First-principles data

Calculations on Al2As4In3Sb [Cm] with PET-OMat-S (machine-learned potential) yield an elastic Debye temperature of 262.7 K.